Computed values

- Cu<sub>5</sub>Rh<sub>2</sub>Ni (Pmmm): SG4 mean density of states in a window of roughly ±0.2 eV centred on E<sub>F</sub> 1.112 states/eV per atom
- MgCd3 (Pmmn), on the lattice of MgAg3: LAK mean density of states in a window of roughly ±0.2 eV centred on E<sub>F</sub> 0.172 states/eV per atom
- AlPtV (P6<sub>3</sub>/mmc), cell parameters taken from MnPtAl: GGA-PBEsol mean density of states in a window of roughly ±0.2 eV centred on E<sub>F</sub> 1.113 states/eV per atom, near-E<sub>F</sub> spin polarization 10.24 %, G<sub>VRH</sub> 52.86 GPa, Young's modulus (Voigt–Reuss–Hill average) 145.8 GPa, elastic constant C<sub>11</sub> 351.0 GPa, elastic constant C<sub>12</sub> 183.9 GPa
- Mn2CoPt2Pd3 (Amm2): r²SCAN mean density of states in a window of roughly ±0.2 eV centred on E<sub>F</sub> 0.484 states/eV per atom, near-E<sub>F</sub> spin polarization -19.59 %, highest spin magnetic moment among all atomic sites 3.969 μ_B
- NiCoHfSi<sub>3</sub> (R3m): SCAN mean density of states in a window of roughly ±0.2 eV centred on E<sub>F</sub> 0.324 states/eV per atom
- IrRuY (Imma), -3.6% (001) biaxial strain: GGA-PBEsol (remark: doubtful: the average over energy may be far from the value at the Fermi level itself, and can even change the other way) mean density of states in a window of roughly ±0.2 eV centred on E<sub>F</sub> 0.915 states/eV per atom
- Ga<sub>2</sub>PdCo<sub>2</sub>IrMn<sub>2</sub> (P-4m2), under 8 GPa pressure: r²SCAN mean density of states in a window of roughly ±0.2 eV centred on E<sub>F</sub> 0.302 states/eV per atom, near-E<sub>F</sub> spin polarization 39.48 %, highest spin magnetic moment among all atomic sites 3.482 μ_B
- BiAuEu (P6<sub>3</sub>/mmc), cell parameters taken from EuCuBi: PBEsol+SOC (remark: doubtful: the average over energy may be far from the value at the Fermi level itself, and can even change the other way) mean density of states in a window of roughly ±0.2 eV centred on E<sub>F</sub> 1.425 states/eV per atom
- CuTbAs<sub>2</sub> (P4/nmm), +1.5% (001) biaxial strain, out-of-plane dimension fixed: r²SCAN mean density of states in a window of roughly ±0.2 eV centred on E<sub>F</sub> 1.244 states/eV per atom, near-E<sub>F</sub> spin polarization -77.72 %, highest spin magnetic moment among all atomic sites 5.978 μ_B, E(ε) − E(0) 5.823 meV per atom, half-trace of the in-plane stress tensor (compression negative) 3.178 GPa
- Fe<sub>2</sub>CoMo (P4/mmm): r²SCAN (remark: doubtful) mean density of states in a window of roughly ±0.2 eV centred on E<sub>F</sub> 0.731 states/eV per atom, mean Fermi speed 3.315 10⁵ m/s, near-E<sub>F</sub> spin polarization -22.77 %, highest spin magnetic moment among all atomic sites 2.311 μ_B
- Ag<sub>3</sub>Ti (Fm-3m): GGA-PBEsol mean density of states in a window of roughly ±0.2 eV centred on E<sub>F</sub> 0.890 states/eV per atom, mean Fermi speed 3.120 10⁵ m/s
- CsCl-type AlPd, +1.6% (001) biaxial strain: GW (G0W0@PBEsol) mean density of states in a window of roughly ±0.2 eV centred on E<sub>F</sub> 0.325 states/eV per atom, mean Fermi speed 10.13 10⁵ m/s